compound	space group	functional	remark	mixing energy relative to ScN and InN in the Fm-3m structure [meV atom⁻¹]
cubic InN4Sc3	Pm-3m, No. 221	WC	doubtful: it includes the strain energy of another functional's geometry	61.73